Formula; Symmetry; System; Method; Remark; Result
decomposition of MoNBr2* to MoBr2* + N* on the Mo/N-terminated (001) surface of β-Mo2N; -; -; rev-vdW-DF2; "a lower path, on which other bonds change too, may exist; a much lower path may exist"; "breaking Mo-N bond distance at the TS 2.44 Å; modulus of the imaginary harmonic frequency of the transition structure on a rigid slab 133 cm^-1; q_ads(TS), net Bader charge -1.43 e; zero-point vibrational energy correction to the forward reaction barrier -0.05 eV"
β-Si3N4; P63/m; Hf on Si's site next to Hf on Si's site, charge -2, atom: Hf with 5 N at 1.99 to 2.75 Å, part of the defect; HSE06 ΔSCF on r2SCAN geometries; "such values missed their lab check, which had only other elements; the frozen core may make Hf's shifts 10 to 20% too large"; Hf 4f binding energy minus that of hafnium substituting for silicon in charge state 0 -1.94 eV
In-Ga-Zn oxide (amorphous, 3:2:1 metal atomic ratio); -; "In atom (bonded to 6 O; 2.77 Å from the defect) at interstitial H (charge +1; as a hydroxyl; nearest metals Ga at 2.5 Å, In at 2.6 Å, In at 2.7 Å, In at 2.8 Å and In at 2.8 Å)"; r2SCAN; "such values missed their lab check, which had only other elements; a learned potential made the glass"; "indium-115 quadrupolar coupling C_Q -186 MHz; EFG tensor asymmetry 0.40"
the aqueous cleavage of the Si-O bond of Si(CH3)(OH)2-OSiH3 (a cluster model of a low-k organosilicate) by H3PO4 with H3O⁺; -; 3 further explicit waters, etchant at 1 mol/L, its parts already together, associative path; ωB97M-V/SMD//B3LYP-D4; this method missed its lab check; "complexation free energy at 25 °C (reactant complex minus separated reactants) 21.6 kJ mol⁻¹; relative Gibbs energy of TS1 (Si-O bond forming and H transfer, 25 °C, separated reactants taken as zero) 81.7 kJ mol⁻¹; free energy of the adduct intermediate relative to the isolated reactants at 25 °C 77.6 kJ mol⁻¹; ΔG(TS2, Si–O cleavage + H transfer) vs. separated reactants at 25 °C 83.4 kJ mol⁻¹; G_rel of the product complex (25 °C, reference: infinitely separated reactants) 40.7 kJ mol⁻¹"
α-AlF3(01-12) at its fivefold site; -; ligand transfer F* + GaCl3 → Cl* + GaFCl2, which hands Cl to a top Al atom (originally bonded to 5 F), 1.92 nm² cell; ωB97M-V//r2SCAN+rVV10; not checked against measurements; lowest bound-state energy found, referenced to the separated reactants -1.99 eV
Ga on Ru's site in amorphous Ru70Ta30; -; mean over sites; RPBE on r2SCAN geometries; "not checked against measurements; a learned potential made the glass"; E_sub (vs. bulk Ga and bulk Ru) -0.34 eV
a-InZnO (In:Zn = 2:1); -; "O atom (neighbours Zn at 2.17 Å (which has 5 O), In at 2.27 Å (5 O), In at 2.28 Å (5 O), In at 2.30 Å (5 O), In at 2.31 Å (6 O); 2.33 Å from the defect) at an O vacancy (charge 0; the missing O was bonded to 3 In; nearest metals In at 1.7 Å, In at 2.3 Å, In at 2.5 Å, In at 3.0 Å and In at 3.2 Å), 1 eV broadening, energies calibrated against the measured ZnO peak"; r2SCAN with half a core hole; "such values missed their lab check; a learned potential made the glass; the structure isn't a minimum in HSE06"; "onset energy of the oxygen K-edge NEXAFS spectrum at the 0.25 Mb level 531.10 eV; O K-edge XAS intensity-weighted average energy (IWAE, 528–548 eV) 538.06 eV; oxygen K-edge absorption peak energy (1st of 2 peaks) 534.3 eV; hν at the 2nd of 2 O K-edge absorption maxima 538.9 eV"
silicon dangling bond back-bonded to three silicon atoms near the interface of Al2O3 with Si(001); -; 0.5 Å into the Si from interface 2, the lower (001) face of Si against Al2O3, total charge 0, reaction: Si-H → bare Si + H on a nearby anion; r2SCAN + transition-state theory with a kT/h prefactor; "one path at one site in one model; the same calculation in HSE06 missed its lab check"; "log10(k_forward [s⁻¹]), ZPE included, at 125 °C -9.2; log10(k_forward [s⁻¹]), ZPE included, at 400 °C 0.0; log10(k_rev/s⁻¹) with zero-point energy correction at 125 °C 5.5; log10(k_rev/s⁻¹) with zero-point energy correction at 400 °C 8.7"
glassy GaF3; -; reaction Ga(C2H5)2* + F* → Ga vacancy + GaF(C2H5)2(g) at a top Ga atom (originally bonded to 5 F), 1.39 nm^2 surface supercell; rev-vdW-DF2//r2SCAN+rVV10; "not checked against measurements; a state may be metastable; one site of one small amorphous model"; etch product desorption energy 2.19 eV
HfO2; Pca21; F on O's site next to Ti on Hf's site, charge 0, spin 1/2, on the O site with 3 Hf at a mean 2.10 Å, about C1 symmetry, nucleus: Hf with 7 O at 2.04 to 2.23 Å, 3.33 Å from the atom with the most spin; HSE06; "hardly checked against measurements for such a metal; the electron may be partly the host's own; the isotropic part lacks core polarization"; "Hf-177 isotropic HFCC 10.5 MHz; ¹⁷⁷Hf anisotropic hyperfine parameter b (A∥ = a + 2b) -0.24 MHz"
rutile TiO2; P42/mnm; W on Ti's site, net spin 0 μB at charge +2 and 1 μB at charge +1; DD-r2SCAN; "depends on the cell's size; the host also self-traps holes; from an extrapolated curve; such barriers missed their lab check, and real ones can be far lower"; activation barrier for capture of a hole at charge +1, Marcus model 1.12 eV
α-cristobalite SiO2(101) with 4.9 single silanols per nm²; -; reaction O-H* + GeH4 → O-GeH3* + H2 (first ligand exchange), 1.63 nm² cell; r2SCAN+rVV10; -; "ε_HOMO of the product slab relative to the vacuum level after removal of any volatile product -7.93 eV; slab ε_LUMO referenced to the vacuum level (after the step, any evolved gas removed) -1.46 eV; change in slab dipole per cell along the outward normal from before to after the step, once any volatile product has left 0.20 e Å"
GaAs; F-43m; As-site Sb at the 30° Ga-core Shockley partial, Burgers vector 1/6⟨112⟩, line along ⟨110⟩, glide plane (111), core structure: glide set, with its core atoms paired along the line, one defect per 16.0 Å of line; dielectric-dependent r2SCAN hybrid on r2SCAN geometries; the same calculation in r2SCAN missed its lab check in Si; defect–dislocation binding energy for q = 0, positive for attraction 0.25 eV
the reaction BH3* → BH2* + H* on Ru(10-15) precovered with 1.8 acac per nm²; -; 1.69 nm² cell, acac: acetylacetonate; harmonic transition-state theory on r2SCAN+rVV10//rev-vdW-DF2; "the same calculation in rev-vdW-DF2 missed its lab check on clean surfaces' barriers; the barrier may be too high, as the path starts above the reactants' lowest state"; "log10 of the forward rate coefficient in s⁻¹ at 200 °C 9.9; log10 of the forward rate coefficient in s⁻¹ at 300 °C 10.5; log10 of the forward rate coefficient in s⁻¹ at 400 °C 10.9; log10 of the reverse rate constant in s⁻¹ at 300 °C, per site at unit coverages 2.2"
V_O with 2 F added near the interface of Al2O3 on Ga-terminated GaAs(001); -; 0.1 Å into the amorphous Al2O3 from interface 1, the upper cation-terminated (001) face of GaAs against Al2O3; HISS; "one site in one model; includes a wider rearrangement of the stack; a lower structure may be missing; not checked against measurements"; "ΔE_rxn for passivation at E_F = (E_C + E_V)/2 of GaAs (molecular F2 reservoir, negative = exothermic) -7.48 eV; passivation reaction energy (negative if exothermic) from 2 HF, releasing H2 (Fermi level at mid-gap of GaAs) -1.40 eV"
substitutional P on the Si site with added H near the HfO2/Si(001) interface; -; 0.4 Å below the upper HfO2/Si(001) interface (interface 1), in the Si; TASK; "one site in one model; a metastable level in HSE06; the passivant doesn't stay bonded at the defect; includes a wider rearrangement of the stack; the same calculation in HSE06 missed its lab check"; (+2/+1) charge transition level above the Si VBM 0.99 eV
cubic BAs; F-43m; Au on B's site; HSE06; -; "ZPL for capture of a valence-band hole (initial charge state -1) 0.92 eV; reorganization energy for hole capture by the q = -1 defect 0.10 eV; mean energy of the phonons coupled to hole capture by a centre of charge -1 67 meV; lower limit of the Huang-Rhys parameter for hole capture at q = -1 1.5; classical hole capture barrier from the configuration coordinate diagram (initial charge -1) 1.64 eV; free-to-bound emission peak (radiative hole capture, initial q = -1) 0.82 eV"
hexagonal La2O3; P-3m1; N on O's site next to Si on La's site, charge +1, spin 1/2, on the O site with 6 La at a mean 2.73 Å, about Cs symmetry, nucleus: La with 6 O at 2.35 to 2.88 Å and 1 N at 2.75 Å, 2.75 Å from the atom with the most spin, mean of 2 alike; DD-PBE0 on HSE06 geometries; "this charge is never the stable one; the isotropic part lacks core polarization"; "¹³⁹La isotropic hyperfine coupling constant -15.2 MHz; b(¹³⁹La) (A∥ = a_iso + 2b) -1.54 MHz"
C on Si's site near the interface of SiO2 on 4H-SiC(1-100); -; 2.7 Å into the amorphous SiO2 from interface 1, at a site bonded to 4 O; HSE06; "one site in one model; one charge is only metastable; this method missed its lab check"; "E(0/-2) − E_V in terms of the 4H-SiC valence band edge 3.49 eV; 0/-2 transition level below the CBM of 4H-SiC -0.36 eV; 0/-2 trap level above the valence band edge of amorphous SiO2 5.71 eV; E_CBM(a-SiO2) − ε(0/-2) 1.76 eV"
amorphous HfO2 and amorphous SiO2 between TiN(001) electrodes with 1.7 more O per nm²; -; "O atom (bonded to 2 Si at 1.59 to 1.66 Å with an angle of 166°; 2.2 Å from the defect's centre; 4.0 Å into the amorphous SiO2 from the electrode's outer plane) at an O vacancy (2.0 Å into the amorphous SiO2 from the electrode's outer plane) in a stack"; r2SCAN ΔSCF; "atoms' shifts narrowly missed their lab check; one small model of the interface; the stack has a lower, rebuilt form; the shift's zero is unsure by a few tenths of an eV; includes this model's interface dipole"; O 1s binding energy minus its average over sites 3 to 5.5 Å from the metal in amorphous HfO2 without the defect 0.26 eV
Sb substituting for Hf in amorphous Hf41Si11N48; -; site average; PBEsol on r2SCAN geometries; "not checked against measurements; a learned potential made the glass; some hops differ from the host atom's; only 2 sites gave a value; sites were chosen for an easy hop of the host's atom"; "E_bind to an adjacent Hf vacancy (> 0 for attraction) -0.58 eV; activation energy of the vacancy hop relative to that of Hf itself (difference in barriers minus vacancy binding) -0.30 eV"
bond scission in SiBrN(CH3)2* giving N(CH3)2* and SiBr* on C49-TiSi2(021) terminated by Si atoms (lattice constants a < c < b); -; -; rev-vdW-DF2; -; "breaking N-Si bond distance at the TS 2.43 Å; modulus of the imaginary harmonic frequency of the transition structure on a rigid slab 118 cm^-1; q_ads(TS), net Bader charge -0.85 e; zero-point vibrational energy correction to the forward reaction barrier -0.04 eV"
a-GaZnO (Ga:Zn = 5:1); -; "Zn atom (bonded to 5 O; to 4 O without the defect; 2.58 Å from the defect) at an O vacancy holding two H (charge +2; as one H on metal and a hydroxyl; the missing O was bonded to 3 Ga; nearest metals Ga at 1.8 Å, Ga at 1.8 Å, Ga at 2.5 Å, Ga at 3.3 Å and Ga at 3.4 Å)"; r2SCAN; "not checked against measurements; a learned potential made the glass; without the cell's charged background, about 0.2 eV higher per unit of positive charge; with the core hole its sign may differ"; "Zn 1s binding energy shift without final-state effects, relative to the Zn average in the defect-free film 0.58 eV; initial-state ΔBE(Zn 1s) vs. the same atom without the defect 0.51 eV"
Ca-doped wurtzite ZnO with Ca on 8.33% of cation sites; -; (0001) thin film, in-plane biaxial strain -2%, one Zn44Ca4O48 quasirandom supercell, homogeneous ferroelectric switching along the path through the planar h-BN-like configuration; PBEsol; "the same calculation in r2SCAN+rVV10 missed its lab check; real films switch at far lower fields"; "theoretical intrinsic coercivity from the steepest slope of the polarization-reversal path, forward 37.1 MV/cm; homogeneous-switching coercive field from the path's steepest slope, backward 37.3 MV/cm"
InGaZnO4 glass; -; reaction Ga-O + H2O → Ga-OH + H-O of one molecule with one Ga-O bond, for a representative 1.84 Å bond between the Ga under attack (bound to 4 O) and the leaving-group O (bound to 2 Ga and 1 Zn, at 115° and 122° to the bond); PBE0-D3(BJ) on r2SCAN+rVV10 geometries; a learned potential made the glass; "computed Γ-point band gap of the cell before the molecule is introduced 3.34 eV; computed supercell band gap at Γ with the unreacted molecule nearby 3.39 eV"
mixed H/Br-terminated Si(111) obtained by exchanging 5.2 H per nm² for Br on the fully H-capped top Si atoms; -; one impact of a neutral 25 eV Ar atom, perpendicular incidence, target point 0.1 Å from the highest Si, line 0.11 Å from H lying 1.5 Å above the top and 0.10 Å from Si lying at the top, substrate at 0 K, depth zero at the host's highest atom and negative above it; r2SCAN molecular dynamics; one trajectory, not a mean; "projectile depth d(t = 1.2 fs) -4.43 Å; projectile depth d(t = 7.1 fs) -3.78 Å; projectile depth d(t = 13 fs) -3.14 Å; projectile depth d(t = 19 fs) -2.52 Å; projectile depth d(t = 22.1 fs) -2.23 Å; projectile depth d(t = 26.5 fs) -1.89 Å"
a-InZnO (In:Zn = 1:3); -; "O atom (neighbours Zn at 1.89 Å (which has 3 O), Zn at 2.07 Å (4 O), In at 2.17 Å (6 O), In at 2.26 Å (5 O); 2.56 Å from the defect) at an O vacancy (charge +2; the missing O was bonded to 1 In and 3 Zn; nearest metals Zn at 2.2 Å, Zn at 2.2 Å, In at 2.6 Å, Zn at 2.6 Å and Zn at 3.5 Å)"; LAK with a full core hole on r2SCAN geometries; "such values missed their lab check; a learned potential made the glass"; "change in oxygen K-edge X-ray absorption onset energy from that of the same atom without the defect -0.08 eV; E_centroid(with defect) − E_centroid(without defect) for the same atom's O K-edge absorption 0.21 eV"
Ge; -; iodine on a lattice site (I_Ge), defect charge +1, carrier-phonon scattering not included; r2SCAN + T-matrix and Boltzmann transport; "this method missed its lab check on dopants that give free carriers; rough, as its electronic state depends on the k-points; sensitive to a small gap between the defect's levels"; "phononic thermal conductivity at 300 K with 1 × 10¹⁷ defects per cubic centimeter 60.2 W/mK; phononic thermal conductivity at 300 K with 1 × 10¹⁸ defects per cubic centimeter 58.3 W/mK; phonon contribution to the thermal conductivity at 300 K with 1 × 10¹⁹ defects per cm³ 48.4 W/mK; lattice thermal conductivity at 300 K for a defect concentration of 1 × 10²⁰ cm⁻³ 26.4 W/mK"
reaction 5 TiCpCl3(g) + 7 SiH3CH3(g) → Ti5Si3(s) + 5 CpH(g) + 7/2 C2H4(g) + 4 SiH3Cl(g) + 11 HCl(g); -; -; r2SCAN+rVV10//rev-vdW-DF2; this method missed its lab check, putting depositions too far uphill; "electronic contribution to the reaction energy 22.96 eV; ΔG_rxn (200 °C, each gas at 1 bar) 15.09 eV; ΔG_rxn (300 °C, each gas at 1 bar) 13.61 eV; ΔG_rxn (400 °C, each gas at 1 bar) 12.13 eV"
isolated Os adatom on Au(111); -; -; transition-state theory on r2SCAN+rVV10; "this method missed its lab check on barriers; only a scale, as the barrier is under 3 kT"; "adatom hop rate per path along the easy diffusion direction at 250 °C 1.2e+11 s⁻¹; adatom hop rate per path along the easy diffusion direction at 400 °C 2.2e+11 s⁻¹"
amorphous Ga-Zn oxide (Ga:Zn = 1:5); -; "Zn atom (bonded to 4 O; 3.25 Å from the defect) at an O vacancy (charge 0; the missing O was bonded to 4 Zn; nearest metals Zn at 1.5 Å, Zn at 1.8 Å, Zn at 1.9 Å, Zn at 2.5 Å and Zn at 3.3 Å)"; r2SCAN; "such values missed their lab check; a learned potential made the glass"; "⁶⁷Zn quadrupole coupling C_Q (eQV_zz/h) 28.4 MHz; EFG tensor asymmetry 0.73"
Ta; Im-3m; Co on Ta's site at the 1/2⟨111⟩ 71° mixed dislocation, Burgers vector 1/2⟨111⟩, line along ⟨111⟩, glide plane (110), one defect per 8.5 Å of line; PBEsol; -; "Co nearest-neighbour distance in bulk 2.77 Å; Lowdin charge of Co, bulk 0.42 e"